W2AlB4 [Immm], rich: B
functional: DFT-r2SCAN
surface formation energy of the most favourable termination of the easiest face at the B-rich extreme: 1.75 J/m^2
Φ (lowest-energy face, lowest-energy termination, B-rich limit): 4.47 eV